First-principles data

Within vdW-DF-cx, Mg<sub>2</sub>HgZnO<sub>4</sub> (P4mm) (remark: doubtful: it relaxed to a cell whose proportions differ from the given one's by over 8%) is found to have a DOS near E<sub>F</sub> (about ±0.2 eV) of 0.044 states/eV per atom.
Within WC, Ni6Ge2P (P-62m) (+2% biaxial strain in the (0001) plane, other dimensions held) is found to have a DOS near E<sub>F</sub> (about ±0.2 eV) of 0.235 states/eV per atom.
Within PBEsol, an atomically thin sheet of ReMoS<sub>4</sub> (in-plane uniaxial ε = +0.8%, ⊥ shortest lattice translation) is found to have a DOS near E<sub>F</sub> (about ±0.2 eV) of 0.489 states/eV per atom, a strain-induced change in total energy of 0.392 meV/atom and a uniaxial stress as force per unit width (positive for tension) of 0.703 N/m.
Within LAK, Ge<sub>2</sub>Au<sub>2</sub>Te<sub>5</sub> (P-3m1) (at the lattice parameters of Ge<sub>2</sub>Ga<sub>2</sub>Te<sub>5</sub>) (remark: doubtful) is found to have a DOS near E<sub>F</sub> (about ±0.2 eV) of 0.431 states/eV per atom.
Within PBE, Hf<sub>2</sub>CSi (R-3m) is found to have a DOS near E<sub>F</sub> (about ±0.2 eV) of 0.362 states/eV per atom and a Fermi velocity averaged over the Fermi surface of 5.802 10⁵ m/s.
Within PBE, CoNiCu (P3m1) (-0.8% uniaxial deformation along [11-20]) is found to have a DOS near E<sub>F</sub> (about ±0.2 eV) of 1.116 states/eV per atom, a Fermi velocity averaged over the Fermi surface of 2.925 10⁵ m/s, an electron spin polarization in an energy window around E<sub>F</sub> of -69.11 %, a largest local magnetic moment (spin contribution) of 1.663 Bohr magnetons, a strain-induced change in total energy of 0.540 meV/atom and an applied uniaxial stress (σ > 0 for tension) of -1.885 GPa.
D03 Fe<sub>3</sub>Ga (Fm-3m) was studied in vdW-DF-C09, where its DOS near E<sub>F</sub> (about ±0.2 eV) equals 0.810 states/eV per atom, its Fermi velocity averaged over the Fermi surface equals 2.608 10⁵ m/s, its electron spin polarization in an energy window around E<sub>F</sub> equals -39.63 % and its largest local magnetic moment (spin contribution) equals 2.347 Bohr magnetons. Experiment gives it an ordered moment of 2.18 μB (for Fe, 298 K, site D).
TaW2N3 (I4/mmm) (on the lattice of TaNb2N3) was studied in PBEsol, where its DOS near E<sub>F</sub> (about ±0.2 eV) equals 0.556 states/eV per atom.
B2 CuZn (-1.2% (110) biaxial strain) was studied in PBE, where its DOS near E<sub>F</sub> (about ±0.2 eV) equals 0.249 states/eV per atom, its Fermi velocity averaged over the Fermi surface equals 12.91 10⁵ m/s, its strain-induced change in total energy equals 2.457 meV/atom and its ⟨σ<sub>∥</sub>⟩ (tension positive) equals -2.645 GPa.
Within r2SCAN, HfZr<sub>2</sub>TiN<sub>4</sub> (P2/m) (+1.2% (001) biaxial strain) is found to have a DOS near E<sub>F</sub> (about ±0.2 eV) of 0.381 states/eV per atom, a strain-induced change in total energy of 4.470 meV/atom and a ⟨σ<sub>∥</sub>⟩ (tension positive) of 5.391 GPa.
Within AM05, MgHg2Zn2O5 (C2/m) is found to have a DOS near E<sub>F</sub> (about ±0.2 eV) of 0.075 states/eV per atom.
Bi<sub>2</sub>SbCl (R-3m) was studied in PBE, where its DOS near E<sub>F</sub> (about ±0.2 eV) equals 0.636 states/eV per atom and its Fermi velocity averaged over the Fermi surface equals 6.881 10⁵ m/s.
Within LDA, Be<sub>5</sub>Hf (P6/mmm) (+4.5% [1-100]/[0001] shear strain) is found to have a DOS near E<sub>F</sub> (about ±0.2 eV) of 0.229 states/eV per atom, a strain-induced change in total energy of 10.72 meV/atom and a shear stress of 7.861 GPa.
TaMoCo6 (P4/mmm) (at 10 GPa) was studied in PBE, where its DOS near E<sub>F</sub> (about ±0.2 eV) equals 0.898 states/eV per atom.
Within PBEsol, TiZrN<sub>2</sub> (P4/mmm) (pressurized to 4 GPa) is found to have a DOS near E<sub>F</sub> (about ±0.2 eV) of 0.393 states/eV per atom and a Fermi velocity averaged over the Fermi surface of 7.676 10⁵ m/s.
Hf<sub>3</sub>ZrN<sub>4</sub> (Cmmm) (pressurized to 3 GPa) was studied in PW91, where its DOS near E<sub>F</sub> (about ±0.2 eV) equals 0.324 states/eV per atom.
Within optB86b-vdW, L12 Ni<sub>3</sub>Pt is found to have a DOS near E<sub>F</sub> (about ±0.2 eV) of 1.652 states/eV per atom, an electron spin polarization in an energy window around E<sub>F</sub> of -65.14 %, a G<sub>VRH</sub> of 94.16 GPa, a modulus of elasticity (Hill average) of 247.1 GPa, a C11 of 295.7 GPa and a C12 of 181.3 GPa.
Pt<sub>5</sub>InAs (P4/mmm) was studied in LDA, where its DOS near E<sub>F</sub> (about ±0.2 eV) equals 0.180 states/eV per atom.
PbRuO<sub>3</sub> (Pm-3m) was studied in r2SCAN, where its DOS near E<sub>F</sub> (about ±0.2 eV) equals 0.274 states/eV per atom, its electron spin polarization in an energy window around E<sub>F</sub> equals -52.84 % and its largest local magnetic moment (spin contribution) equals 1.179 Bohr magnetons.
HfOTe (P-6m2) (on the lattice of PtOTe) was studied in PBEsol (remark: doubtful: a control may not isolate what it is meant to, or may not be quite as described), where its DOS near E<sub>F</sub> (about ±0.2 eV) equals 0.063 states/eV per atom.
silicon carbide (SiC) (P-6m2) was studied in SCAN, where its DOS near E<sub>F</sub> (about ±0.2 eV) equals 0.264 states/eV per atom, its Fermi velocity averaged over the Fermi surface equals 11.48 10⁵ m/s and its total energy per atom referenced to the zinc-blende (B3) structure equals 1438 meV/atom.
Nb<sub>3</sub>W<sub>3</sub>Zn<sub>4</sub> (Amm2) (-3.6% (010) biaxial strain, out-of-plane dimension fixed) was studied in PBE, where its DOS near E<sub>F</sub> (about ±0.2 eV) equals 0.393 states/eV per atom, its strain-induced change in total energy equals 66.14 meV/atom and its ⟨σ<sub>∥</sub>⟩ (tension positive) equals -19.93 GPa.
Zr<sub>2</sub>CN (R-3m) was studied in PBE, where its DOS near E<sub>F</sub> (about ±0.2 eV) equals 0.256 states/eV per atom and its Fermi velocity averaged over the Fermi surface equals 8.060 10⁵ m/s.
LiCo<sub>2</sub>GaO<sub>4</sub> (C2/m) (pressurized to 8 GPa) was studied in LDA (remark: doubtful), where its DOS near E<sub>F</sub> (about ±0.2 eV) equals 0.168 states/eV per atom.